Simulation summary

- orthorhombic Sc3SbO7 (C2221, no. 20), (001) surface, outermost layer 2 O, subsurface ScSb, from the bulk band edges: HSE06 hybrid DFT ionization potential 7.4 eV
- monoclinic bismuth scandate (C2/m, no. 12), (100) surface, outermost layer O, subsurface Bi, from the bulk band edges: r2SCAN meta-GGA E_vac − E_CBM 2.5 eV
- hexagonal intermetallic Ba4Al5 (P63/mmc, no. 194), (10-11) surface, outermost layer Ba, subsurface 3 Al: r2SCAN meta-GGA WF 2.5 eV
- Ca2TiSnSi2O10 (P-1), F on O's site, site 2i at 0.27 0.39 0.6: r2SCAN with HSE06 band edges (remark: further charges may be stable) PL FWHM (300 K, hole capture, initial charge 0) 0.71 eV
- CaCr2P2 (I4/mmm), (103) surface, ending in Cr over P: r2SCAN meta-GGA average surface stress (fxx + fyy)/2 (positive in tension) 1.3 N/m
- LiCa2C3H (P4/mbm), N on C's site, site 4g at 0.36 0.86 0, in the growth that favours it most: r2SCAN with HSE06 band edges (remark: further charges may be stable) E_f(q = +1, EF = E_VBM) -0.57 eV, E_f(q = -1, EF = E_VBM) 2.87 eV
- zinc-blende gallium(III) phosphide, O_P-O_P: HSE06 hybrid DFT magnetic moment (q = +2) 0 μB, magnetic moment (q = -2) 0 μB
- rhombohedral intermetallic Sr2IrAl (R3m, no. 160): r2SCAN+rVV10 calculated fundamental gap including spin–orbit effects 0.00 eV
- orthorhombic SiSeS (Cmmm, no. 65), point defect F_S, in the growth regime where the defect forms most readily: r2SCAN+rVV10 with HSE06 band edges E_f(q = +1, EF = E_VBM) 0.39 eV, E_f(q = 0, EF = E_VBM) 1.52 eV, E_f(q = -1, EF = E_VBM) 3.04 eV
- B2 AgZn, (111) surface, outermost layer a half-occupied layer of Ag, subsurface Zn: r2SCAN meta-GGA average surface stress (fxx + fyy)/2 (positive in tension) 1.2 N/m
- alpha-terbium sesquisulfide, point defect Mg_Tb, Wyckoff 4c, x = 0.01, y = 0.25, z = 0.19: DD-RSH-CAM (remark: 4f levels left out) (-/+) CTL above the VBM 0.58 eV, (-/+) CTL below the CBM 0.91 eV
- CaGa2O4 (Pna21), Ga vacancy, site 4a at 0.15 0.24 0.35: HSE06 hybrid DFT (2+/3+) CTL above the VBM 0.86 eV, (2+/3+) CTL below the CBM 4.01 eV, (+/2+) CTL above the VBM 0.94 eV, (+/2+) CTL below the CBM 3.93 eV, (-/+) CTL above the VBM 2.40 eV, (-/+) CTL below the CBM 2.47 eV
- Co2FeGa0.75Si0.25 (Fm-3m), random alloy: r2SCAN meta-GGA ΔE_mix -12.8 meV/atom, regular-solution interaction parameter -0.273 eV per shared site, net magnetic spin moment μ_spin 1.32 μB/atom, D_calc 8.58 g/cc, unit-cell volume increase over the Vegard value -0.2 %
- t-zirconium oxide, point defect C_O, in the growth regime where the defect forms most readily: r2SCAN with HSE06 band edges E_f(q = +4, EF = E_VBM) -9.12 eV, E_f(q = +3, EF = E_VBM) -5.78 eV, E_f(q = -1, EF = E_VBM) 7.72 eV, E_f(q = -2, EF = E_VBM) 10.43 eV
- Bi6Cr2O15 (Ccc2), (100) surface, ending in half a plane of O over O and O, from the bulk band edges: r2SCAN meta-GGA E_vac − E_CBM 4.3 eV
- Ca3Zn3Te2O12 (Ia-3d), F on O's site, in the growth that favours it most: r2SCAN with HSE06 band edges (remark: further charges may be stable) E_f(q = +1, EF = E_VBM) -1.69 eV, E_f(q = 0, EF = E_VBM) 1.66 eV, E_f(q = -1, EF = E_VBM) 4.97 eV